compound  space group  case  functional  V/N [Å³ per atom]
Sr3Ru2O5Br2  I4/mmm  -3% biaxial strain in the (001) plane  GGA-PBEsol  16.9
trigonal PdNi6Cu2Sn3  P-3m1, #164  pressure: 3 GPa  r²SCAN  13.0
tetragonal NaCuHgTe2  P-4m2, #115  -  PET-MAD-S 1.6 (machine-learned potential)  28.5
L10 AgAu  P4/mmm, #123  uniaxially strained by +1% along [100]  EAM (force field)  16.8